HSE06 predicts that BaAg2Cl8 (I422) has a me* of 0.75 m₀.
HLE16 predicts that Li₂Ca₂PAs (P-6m2) has a me* of 0.59 m₀.
PBEsol predicts that Zn₆SnO₈ (Fm-3m) has a me* of 0.20 m₀.
HSE06 gives Pb3Zn2S2Se3 (R3m) (remark: doubtful) a me* of 0.31 m₀.
LDA gives BaGeP₂ (I-42d) (remark: doubtful: the gap is so narrow that the bands may be inverted) a me* of 0.32 m₀.
r²SCAN gives Y2ScInN4 (R3m) a me* of 0.40 m₀.
PBEsol predicts that ScGaAl₂N₄ (Cmmm) has a me* of 0.52 m₀.
rMS-RPBEl predicts that MgGa₂S₃Te (P1) has a me* of 0.28 m₀.
mTASK gives Al₃As₂Sb (I-4m2) (remark: doubtful) a me* of 0.34 m₀.
r²SCAN predicts that BeCd4SeTe4 (Imm2) has a me* of 0.12 m₀.
optB88-vdW predicts that CaCu₂SiO₄ (I-42m) has a me* of 0.41 m₀.
HLE17 predicts that Al2NP (Pmc21) has a me* of 0.28 m₀.
PBEsol+D3(BJ) predicts that AsSeBr (P63mc) has a me* of 0.66 m₀.
vdW-DF2 predicts that KNaPbHgCl6 (R3) (remark: doubtful) has a me* of 0.99 m₀.
PBEsol predicts that Tl2In2Br5Cl (P1) (remark: doubtful) has a me* of 0.39 m₀.
r²SCAN gives Ga₇NAs₆ (R3) a me* of 0.05 m₀.
HSE06 predicts that Pb₅S₄Te (C2/m) (remark: doubtful) has a me* of 0.16 m₀.
r²SCAN predicts that Ca₄P₂ClBr (P2/m) (remark: doubtful) has a me* of 0.48 m₀.
r²SCAN predicts that Be₂HgZnS₄ (P3m1) has a me* of 0.29 m₀.
r²SCAN predicts that TlMgScI₂Br₄ (C2) (remark: doubtful) has a me* of 2.18 m₀.
WC predicts that Y3AlSb4 (R3m) has a me* of 0.13 m₀.
LAK predicts that Th₄N₄Br₃Cl (I4mm) has a me* of 0.77 m₀.
r²SCAN gives In₂GaAl₃N₆ (P31m) a me* of 0.20 m₀.
rVV10 gives PbCdSe2 (P3m1) a me* of 0.12 m₀.